{"formula": "Sr-Al compound SrAl₄", "sg": "#139", "case": "compare: elements", "xc": "DFT (PBEsol)", "volume calculated with the PBEsol functional [Å^3/atom]": 21.78, "PBEsol formation enthalpy ΔHf at 0 K [eV/atom]": -0.215}
{"formula": "PbBiTe", "sg": "P3m1", "case": "compare: mixture", "xc": "DFT (PBEsol)", "volume calculated with the PBEsol functional [Å^3/atom]": 32.19, "PBEsol formation enthalpy ΔHf at 0 K [eV/atom]": 0.008}